| Formula | Symmetry | System | Functional | Remark | Result |
|---|---|---|---|---|---|
| Au₃Cu | P4/mmm | Co_Cu, site fraction 1/8 | PBEsol | - | density of states within about 0.4 eV of the Fermi level 0.390 states/eV per atom; spin polarisation near the Fermi level -26.52 %; net spin moment of the cell 1.707 μB; largest spin moment on one atom 1.704 μB |
| ZrTi₂C₃ | P3̄m1 | neutral V_C (next to 6 Ti), supercell of 24 atoms | optB86b-vdW | - | density of states within about 0.4 eV of the Fermi level 0.256 states/eV per atom |
| ordered Ge₁.₅Si₁.₅C | P3m1 | - | vdW-DF-cx | - | density of states within about 0.4 eV of the Fermi level 0.137 states/eV per atom |
| NbMoCSi | P3m1 | B substituting for C, 25% B | PBEsol | doubtful: the average over energy may be far from the value at the Fermi level itself, and can even change the other way | density of states within about 0.4 eV of the Fermi level 0.610 states/eV per atom |
| MoSeTe | P2₁/m | - | PBE+D3(BJ) | - | density of states within about 0.4 eV of the Fermi level 0.350 states/eV per atom |
| Ta₂VB₆ | R3̄m | - | PBE | doubtful | density of states within about 0.4 eV of the Fermi level 0.397 states/eV per atom |
| HfTaTe4 | P2/m | - | LDA | - | density of states within about 0.4 eV of the Fermi level 0.489 states/eV per atom |
| Hf₂CN | R3̄m | - | PW91 | - | density of states within about 0.4 eV of the Fermi level 0.230 states/eV per atom |
| Ti₂NbAl₅ | Pmm2 | -3% biaxial strain in the (100) plane, {100} in the parent tetragonal cell | PBE | - | density of states within about 0.4 eV of the Fermi level 0.544 states/eV per atom |
| ZrTaC2 | R-3m | neutral Zr vacancy, 28-atom cell | PBEsol | - | density of states within about 0.4 eV of the Fermi level 0.228 states/eV per atom |
| Ga2AsSb | R3m | neutral Sb-on-Ga antisite (next to 4 As), 32-atom cell | PBEsol | doubtful | density of states within about 0.4 eV of the Fermi level 0.132 states/eV per atom |
| Ta3Nb2N5 | Amm2 | S substituting for N (site 2 of 5), 10% S | LDA | - | density of states within about 0.4 eV of the Fermi level 0.144 states/eV per atom |
| AgCuAl₂ | P2/m | Ge_Al (next to 2 Ag, 6 Al and 4 Cu), +2.4% biaxial strain in the (001) plane (indexed on the ordered cell), 12.5% Ge doping | PBE+D3(BJ) | - | density of states within about 0.4 eV of the Fermi level 0.342 states/eV per atom |
| ZrTa₂C₃ | P3̄m1 | Sc_Ta, site fraction 1/8 | PBEsol | - | density of states within about 0.4 eV of the Fermi level 0.261 states/eV per atom |
| NbWSe₄ | P6̄m2 | Mo_W, site fraction 1/4 | r²SCAN+rVV10 | - | density of states within about 0.4 eV of the Fermi level 0.377 states/eV per atom |
| TiWAl6 | Cmmm | neutral Al vacancy (site 3 of 3), 32-atom cell | r2SCAN | - | density of states within about 0.4 eV of the Fermi level 0.340 states/eV per atom |
| hexagonal hafnium diboride | - | neutral Hᵢ, supercell of 24 atoms | LDA | - | density of states within about 0.4 eV of the Fermi level 0.128 states/eV per atom |
| CuIrAl | Pmmm | Ni_Cu, site fraction 1/8 | PBE | - | density of states within about 0.4 eV of the Fermi level 0.456 states/eV per atom |
| rock-salt zirconium(III) nitride | Fm3̄m | neutral Hᵢ, supercell of 54 atoms | PBE | - | density of states within about 0.4 eV of the Fermi level 0.319 states/eV per atom |
| Ni3Si | Pm-3m | - | PBE | doubtful | density of states within about 0.4 eV of the Fermi level 0.541 states/eV per atom |
| VCoNiSi₃ | R3m | neutral Si_Co (next to 7 Si and 1 V), supercell of 36 atoms | r2SCAN | - | density of states within about 0.4 eV of the Fermi level 0.475 states/eV per atom |
| ordered NbAs₀.₂₅P₀.₇₅ | Cm | neutral V_Nb (site 2 of 4), supercell of 24 atoms | AM05 | - | density of states within about 0.4 eV of the Fermi level 0.521 states/eV per atom |
| ordered Sn₀.₃Ge₀.₇ | Cm | - | AM05 | - | density of states within about 0.4 eV of the Fermi level 0.108 states/eV per atom |
| hcp Ag | P63/mmc | B substituting for Ag, 1 in 36 | r2SCAN | - | density of states within about 0.4 eV of the Fermi level 0.270 states/eV per atom |